Computed values

Sc$_{3}$In$_{3}$Y$_{2}$N$_{8}$ (Pm, No. 6)
functional: DFT (r2SCAN)
Sc$_{3}$YN$_{4}$–In$_{3}$YN$_{4}$ mixing energy (P21/m endmembers as reference): 33.95 meV/atom